Calculated properties

Compound; Case; Method; Remark; Result
4H-SiC; substitutional Tc impurity at the Si site, at a hexagonal (h) Si lattice site, total spin moment 1 μB in the 0 charge state and 0 μB in the -1 charge state; DD-r²SCAN; such values missed their lab check; "lattice relaxation energy in charge state 0, starting from the relaxed structure of charge state -1 0.24 eV; HR factor, q = 0, starting at the q = -1 geometry 3.4; effective harmonic phonon energy of the q = 0 potential energy curve in the 0/-1 configuration coordinate diagram 58 meV; lattice relaxation energy in charge state -1, starting from the relaxed structure of charge state 0 0.24 eV; HR factor, q = -1, starting at the q = 0 geometry 3.3; effective harmonic phonon energy of the q = -1 potential energy curve in the 0/-1 configuration coordinate diagram 58 meV"
CH3C(CH2)N* on Mo(111); -; rev-vdW-DF2; this method missed its lab check; ΔEf (vs. CH4(g), NH3(g), H2(g)) 1.23 eV
reaction CH* → C* + H* on Si-terminated ZrSi2(021) (axes c < a < b); -; rev-vdW-DF2; this method missed its lab check; transition-state energy relative to the adsorbed reactant 1.62 eV
amorphous Al2O3 with 7.2 OH/nm²; "reaction [C6H4N3]* + MoCl5 → Cl* + [C6H4N3]MoCl4 at a full inhibitor layer of benzotriazole (bound by benzotriazole + OH* → C6H4N3* + H2O; 3.6 per nm²), less one molecule per cell,, supercell area of 1.11 nm²"; r²SCAN+rVV10; "not checked against measurements; from a constrained structure, not a true saddle; one patch of a glass that a learned potential made; the slab has a lower form; the true top may be higher"; "transition-state level, with the zero of energy at the separated reactants 0.01 eV; activation barrier relative to the adsorbed state 1.56 eV"
atomic O on the Ir(111) surface; the most weakly bound atom of an adsorbed layer of 10.3 O atoms/nm² (6 per cell), with the others left on the surface, most stable site; rev-vdW-DF2; -; "largest shift in a host atom's position caused by all oxygen atoms in the cell 0.09 Å; energy cost of the host-lattice distortion caused by all O atoms in the cell together 0.44 eV"
non-crystalline SiCN hydrogenated to 39 at.% H (cell formula Si36N22C28H54); one HF molecule, at the migration bottleneck of one glass model, centred 2.38 Å from the nearest atom before gas insertion, tightest contact 1.96 Å from guest H to host H; transition-state theory on r²SCAN+rVV10; "not checked against measurements; the glass is a bond-switching model; may hold only below about 10^-1 Pa; for the intact gas, which may also react with the glass; the barrier is only a lower bound for its path; the top is approximate, as no saddle converged; uncertain by an order of magnitude or more; a real film may be far more permeable"; log10 of that cell's dilute-gas permeability in mol/(m s Pa) at 25 °C -9.5
amorphous InGaZnO4; O atom (bonded to 1 In and 2 Zn at 1.90 to 2.05 Å), defect-free, quenched sample 3; DFT-r2SCAN; "such values missed their lab check; a learned potential made the glass"; "NQCC C_Q for ¹⁷O 5.05 MHz; electric-field-gradient (EFG) asymmetry η 0.66"
Cu at the coincidence interface of Ru(0001) with O-terminated α-quartz SiO2(0001); one solute atom per 0.82 nm², matched at 13:4 surface cells, rotated by 13.9°, SiO2 strained by -0.9% and -0.9%; RPBE; "not checked against measurements; an idealized interface, with no sites tried inside the SiO2"; segregation energy at the most stable site, relative to a substitutional site in bulk Ru (negative = favorable segregation) -0.85 eV
reaction [Ca(H2O)9]²⁺ + H3SiO4⁻ ⇌ [Ca(H3SiO4)(H2O)6]⁺ + 3 H2O in aqueous solution; ligand, in any protonation state: silicate; LC-ωPBE-D3(BJ)/SMD//B3LYP-D4 with no outer waters; "the same calculation in ωB97M-V/SMD missed its lab check; the method's mean absolute error on like measurements is 8.8 log units"; base-10 logarithm of the binding constant K at 25 °C 11.0
hfac adsorbed on Ru(0001); hfac: hexafluoroacetylacetonate; rev-vdW-DF2; this method missed its lab check; E_f (vs. H2O(g), CH4(g), HF(g), H2(g)) 7.62 eV
reaction TiCl(OH)⁺(g) → TiCl⁺(g) + OH(g); -; ωB97M-V//ωB97X-D3(BJ); not checked against measurements; energy of dissociation at 0 K 4.73 eV
pair of neutral H and Xe atoms in vacuum; stationary Xe atom bombarded by H at the stated lab energy, classical treatment, repulsive wall only, lowest state found; scalar-relativistic r²SCAN; not checked against measurements; "Sn(E = 101 eV) 2.04 eV Å²; Sn(E = 302 eV) 2.73 eV Å²; Sn(E = 1008 eV) 3.30 eV Å²; Sn(E = 3023 eV) 3.19 eV Å²"
α-cristobalite SiO2(101) with 4.9 single silanols per nm²; "Hf atom (in Cl2HHfSe; bonded to 2 Cl and Se, and to 2 O of the surface) of the adsorbed product of the step O-HfCl3* + H2Se → O-HfCl2(SeH)* + HCl (earlier: HfCl4 binds at O-H and loses Cl as HCl), coverage 0.61 per nm²"; r²SCAN+rVV10; the product may have lower forms; "d_min(Hf–Cl) 2.32 Å; distance from Hf to its farthest bonded Cl neighbor 2.36 Å; bond distance R(Hf–Se) 2.61 Å; closest Hf–O contact distance to the surface 1.93 Å; maximum Hf–O bond distance to the substrate 2.34 Å; vertical offset Δz from the highest non-H atom of the pre-adsorption surface 1.3 Å"
adsorbed Ta(HI)(NH)I2 species on the N-terminated (10-11) facet of ε-phase TaN; -; rev-vdW-DF2; some starts fell apart, so it may be short-lived; "smallest bond length between Ta of the adsorbate and N of the surface 2.04 Å; shortest Ta-Ta bond length at the adsorbate/surface interface 2.78 Å; smallest bond length between I of the adsorbate and Ta of the surface 2.92 Å; smallest bond length between N of the adsorbate and Ta of the surface 2.15 Å; maximum Ta-I bond length within the adsorbate 2.97 Å; I–H bond length in the adsorbate 1.65 Å"
an extra Na atom in porous organosilicate glass (SiCOH) with two methyl groups to three Si; charge +1, Fermi level at mid-gap, mean over cells' lowest sites; r²SCAN+rVV10 on r²SCAN geometries; "not checked against measurements; the glass is a bond-switching model"; "insertion energy relative to bulk Na -1.34 eV; solution energy relative to an isolated Na atom -2.47 eV"
GaF2⁻ formation by electron attachment to gas-phase GaF3 with loss of a neutral fluorine atom; -; PBE0-D3(BJ)//ωB97X-D3(BJ); not checked against measurements; thermodynamic threshold energy at 0 K 2.16 eV